First-principles data

Task: estimate the PET-MAD-S 1.6 (machine-learned potential) result for beta-Hg (remark: doubtful: it relaxed to a cell whose proportions differ from the given one's by over 8%).
Answer: bulk modulus B 20 GPa
As measured, Hg (α, rhombohedral, R-3m) has a bulk modulus of 38.2 GPa.

Task: estimate the DFT (LDA) result for ZrVMnOs (F-43m).
Answer: density of states within about 0.4 eV of the Fermi energy 0.527 states/eV per atom

Task: estimate the DFT-PBEsol result for the potassium lanthanum zirconium oxide KLaZr2O6 (P4/mmm, tetragonal).
Answer: calculated Eg 3.00 eV

Task: estimate the DFT-PBE result for CuNiF4 (Cmmm) (+3% uniaxial strain along [100]) (remark: doubtful).
Answer: cell volume per atom 11.9 Å³ per atom

Q: What does DFT-r2SCAN give for the barium scandium manganese oxide Ba5ScMn2O10 (I4/mmm, tetragonal)?
A: The largest on-site spin moment is 3.360 μB.

Task: estimate the PET-OMat-S (machine-learned potential) result for the zirconium titanium nitride Zr2TiN3 (Immm, orthorhombic).
Answer: isotropic shear modulus μ (Hill approximation) 128.7 GPa, polycrystalline Young's modulus (Hill) 327.5 GPa, ν_VRH 0.273, longitudinal acoustic velocity (polycrystalline average) 7.882 km s⁻¹, transverse elastic wave velocity in the polycrystal 4.406 km s⁻¹ and θD from elastic constants 649.4 K

Q: What does GFN1-xTB (tight binding) give for a sheet of PtZrSSe3 (-0.75% biaxial strain in its plane)?
A: The E_strained − E_unstrained is 0.746 meV/atom and the average in-plane stress σ2D (+ tensile, − compressive) is -0.424 N/m.

Q: What does AM05 give for the cesium copper bromide CsCu2Br3 (Cmcm, orthorhombic)?
A: The hole effective mass (harmonic mean over directions) is 1.832 m0.

Q: What does DFT (LDA) give for NbTaLi8K2O10 (P1, triclinic) ((010) biaxial strain, ε = -0.8%) (remark: doubtful)?
A: The hole effective mass (harmonic mean over directions) is 1.994 m0.

Task: estimate the PET-OMAD-S (machine-learned potential) result for intermetallic AuAg2Sn (Pmm2, orthorhombic) ((010) biaxial strain, ε = -0.8%).
Answer: cell volume per atom 18.7 Å³ per atom

Q: What does DFT-PBEsol give for Pb3SeTe2 (P-3m1, trigonal)?
A: The calculated Eg is 0.49 eV.

Q: What does PET-OMat-S (machine-learned potential) give for RuCo3GeSi3 (R3)?
A: The formation enthalpy is -0.49 eV/atom.

Task: estimate the GFN1-xTB (tight binding) result for a 2D form of C (under an in-plane biaxial strain of +2.4%).
Answer: calculated Eg 0.00 eV

Q: What does DFT-r2SCAN give for a 2D form of W2S3Se (uniaxially strained by +1% along a shortest lattice vector) (remark: doubtful)?
A: The ionization energy is 5.53 eV.

Task: estimate the PET-OMat-S (machine-learned potential) result for intermetallic AgCu2Al2 (R3m, rhombohedral).
Answer: formation enthalpy -0.06 eV/atom

Q: What does HSE06@PBE give for the magnesium beryllium selenide MgBeSe4 (P21/c, monoclinic)?
A: The calculated min. direct gap is 2.156 eV.